the gas-phase reaction Cu(acac)(thf) → Cu(acac) + THF, acac: acetylacetonato, thf: tetrahydrofuran by PBE0-D3(BJ) (remark: this method missed its lab check) -> bond dissociation enthalpy at 298 K 79.3 kJ mol⁻¹, reaction entropy at a temperature of 298 K and a pressure of 1 bar 153 J/(mol K)